the Hf-Ni compound Hf₂Ni₃ [Cmcm] was studied in r2SCAN meta-GGA, where its volumetric mass density equals 12.15 g/cm³, its energy relative to competing phases equals 75 meV per atom, its cohesive energy of the solid equals 5.79 eV/atom and its DOS at E_F equals 0.48 per eV per atom.

Cs2TiGeO5 [R3] was studied in r2SCAN meta-GGA, where its volumetric mass density equals 3.77 g/cm³, its energy relative to competing phases equals 23 meV per atom and its cohesive energy of the solid equals 5.07 eV/atom.